Calculated properties

[r²SCAN] cubic TaW7 (110) (Im-3m, cubic) (remark: on the W side of (110), next to W): H2 dissociation barrier relative to the adsorbed molecule at the r2SCAN level = 0.00 eV, adsorption energy ΔE_ads of H2 dissociated into neighboring fragments, calculated with r2SCAN = -1.73 eV, H2 dissociation TS energy (r2SCAN) = -0.44 eV